First-principles data

Compound & Space group & Method & Electron effective mass [m_e] \\
\hline
monoclinic Na₂MgZrSe₄ (sodium magnesium zirconium selenide) & #10 & hybrid DFT (HSE06) & 0.50 \\